Simulation summary

Within r2SCAN+rVV10, a full inhibitor layer of benzoic acid (bound by PhCOOH + OH* → C7H5O2* + H2O) on amorphous HfO2 with 6.7 OH per nm² (1.19 nm² cell, 5.0 molecules per nm²) (remark: one patch of a glass that a learned potential made) is found to have a highest occupied level of the slab (relative to vacuum) of -5.00 eV and a lowest unoccupied level of the slab (relative to vacuum) of -1.75 eV.
Within transition-state theory on rev-vdW-DF2//r2SCAN+rVV10, the reaction Ru(PhEt)(Et-chd) → C16H21Ru* + H* (by C-H scission, with further changes of bonds; Ru(PhEt)(Et-chd) = (1-ethyl-1,4-cyclohexadiene)(ethylbenzene)ruthenium) on clean C54-TiSi2(001) (1.57 nm² cell, gas at 10 Pa) (remark: this method missed its lab check on sticking probabilities; a lower path may exist; crowded by its periodic images; other bonds change too; the adsorbed molecule has a nearly broken bond; the slab has a lower form) is found to have a Arrhenius activation energy of the reaction from the adsorbed state (250 °C) of 0.52 eV and a log10 of the rate constant of the reaction from the adsorbed state in s⁻¹ (250 °C) of 7.0.
Within transition-state theory on r2SCAN+rVV10, the reaction O-H* + Y(MeCp)3 → O-Y(MeCp)2* + MeCpH (Y(MeCp)3 = tris(methylcyclopentadienyl)yttrium) on a-SiO2 (4.1 OH/nm²) (1.45 nm² cell, gas at 10 Pa) (remark: this method missed its lab check on sticking probabilities; one patch of a glass that a learned potential made; the slab has a lower form) is found to have a log10 of the net rate per site in s⁻¹, ignoring competing reactions (150 °C) of 4.2, a log10 of the net rate per site in s⁻¹, ignoring competing reactions (250 °C) of 4.1, a log10 of the net rate per site in s⁻¹, ignoring competing reactions (350 °C) of 3.9 and a log10 of the net rate per site in s⁻¹, ignoring competing reactions (450 °C) of 3.4.
Within rev-vdW-DF2//r2SCAN+rVV10, the reaction Ru(cymene)(chd) → Ru(chd)* + cymene* (Ru(cymene)(chd) = (1,3-cyclohexadiene)(p-cymene)ruthenium) at a full inhibitor layer of aniline (bound by aniline → C6H6N* + ½ H2; 4.5 per nm²) on bare TiN(100) slab (1.78 nm² cell) (remark: not checked against measurements; a surface atom is drawn up, over an unknown barrier; from a constrained structure, not a true saddle; its electronic state is in doubt) is found to have a transition-state energy (relative to the separated reactants) of 5.49 eV, an activation barrier (from the adsorbed state) of 6.04 eV and a shift of the transition-state energy by the inhibitor (inhibited less uninhibited surface, each at its best site) of 5.47 eV.
Within rev-vdW-DF2//r2SCAN+rVV10, the reaction Ru(PhEt)(Et-chd) → Ru(Et-chd)* + PhEt* (Ru(PhEt)(Et-chd) = (1-ethyl-1,4-cyclohexadiene)(ethylbenzene)ruthenium) at a full inhibitor layer of aniline (bound by aniline → C6H6N* + ½ H2; 5.4 per nm²) on bare Cu(111) slab (1.48 nm² cell) (remark: not checked against measurements; a higher saddle may lie on the way; a surface atom is drawn up, over an unknown barrier; from a constrained structure, not a true saddle) is found to have a transition-state energy (relative to the separated reactants) of 2.23 eV, an activation barrier (from the adsorbed state) of 2.86 eV and a shift of the transition-state energy by the inhibitor (inhibited less uninhibited surface, each at its best site) of 2.26 eV.
Tris(acetylacetonato)ruthenium adsorbed on a full inhibitor layer of bis(dimethylamino)dimethylsilane (bound by SiMe2(NMe2)2 → SiC6H17N2* + ½ H2; 1.9 per nm²) on bare Ru(0001) (1.57 nm² cell) was studied in r2SCAN+rVV10 (remark: not checked against measurements), where its molecular adsorption energy (negative if bound) equals -1.09 eV.
Within r2SCAN+rVV10, the reaction C11H26NSi* + H2O → C11H27NOSi + H* at a full inhibitor layer of (dimethylamino)dimethyl(octyl)silane (bound by SiMe2(nOct)(NMe2) → SiC11H26N* + CH3*; 1.3 per nm²) on bare W(110) slab (1.48 nm² cell) (remark: this method missed its lab check on layers' densities and losses; crowded by its periodic images; the adsorbed and transition states count from slightly different forms of the surface; the reference surface relaxed to a lower form) is found to have an activation barrier (from the adsorbed state) of 1.37 eV.
Within transition-state theory on rev-vdW-DF2//r2SCAN+rVV10, the reaction O-H* + Mo(NtBu)2(NMe2)2 → O-Mo(NtBu)(NHtBu)(NMe2)2* (Mo(NtBu)2(NMe2)2 = bis(tert-butylimido)bis(dimethylamido)molybdenum) on wurtzite CoO(0001) with 5.7 bridging OH per nm² (a model of cobalt's native oxide) (1.40 nm² cell, gas at 10 Pa) (remark: this method missed its lab check on sticking probabilities; this method nearly closes the oxide's gap; with estimated vibrations) is found to have a log10 of the rate constant of the reaction from the adsorbed state in s⁻¹ (250 °C) of 10.5.
Within optB88-vdW//r2SCAN+rVV10, the reaction Ge-H* + MoO2Cl2 → Ge-(MoO2Cl2·H)* on Si0.5Ge0.5(100) with OH on each dimer's Si and H on its Ge, on alternate sides of the row (1.22 nm² cell) (remark: r2SCAN+rVV10 missed its lab check on barriers; one random arrangement of the alloy) is found to have a transition-state energy (relative to the separated reactants) of -0.25 eV.
Bis(cyclopentadienyl)ruthenium adsorbed on hydroxylated rutile SnO2(110) surface, terminal OH density 4.7 nm⁻² and bridging OH density 4.7 nm⁻² (1.29 nm² cell) was studied in transition-state theory on rev-vdW-DF2//r2SCAN+rVV10 (remark: not checked against measurements; an electron probably moves on adsorption; sensitive to the slab's thickness), where its Arrhenius activation energy of molecular desorption (250 °C) equals 0.51 eV, its log10 of the rate constant of molecular desorption in s⁻¹ (150 °C) equals 10.2, its log10 of the rate constant of molecular desorption in s⁻¹ (250 °C) equals 11.4, its log10 of the rate constant of molecular desorption in s⁻¹ (350 °C) equals 12.2 and its log10 of the rate constant of molecular desorption in s⁻¹ (450 °C) equals 12.8.
HfCl4 adsorbed on a full inhibitor layer of pyridine (bound by pyridine → pyridine*; 1.9 per nm²) on amorphous RuO2 film on Ru(0001) bearing 3.8 OH/nm² (model of the native oxide on Ru) (1.57 nm² cell) was studied in r2SCAN+rVV10 (remark: not checked against measurements; one patch of a glass that a learned potential made; the reference layer relaxed to a lower form), where its molecular adsorption energy (negative if bound) equals -2.95 eV.
The reaction CoCp2 → C10H9Co* + H* (by C-H scission; CoCp2 = bis(cyclopentadienyl)cobalt) on bare Mo(110) slab (1.12 nm² cell) was studied in RPBE//r2SCAN+rVV10 (remark: r2SCAN+rVV10 missed its lab check on barriers; crowded by its periodic images; the adsorbed molecule has a nearly broken bond), where its activation barrier (from the adsorbed state) equals 0.51 eV.